First-principles data

Formula  Space group  Functional  Remark  Energy of mixing from TiTaPt2Al4 and TiTaPt2Cu4 in the Pmm2 structure [meV/atom]
Ti2Ta2Pt4Al5Cu3  Fmm2  PET-OMat-S (machine-learned potential)  doubtful: the cell and its end members may not have kept one structure  -18.90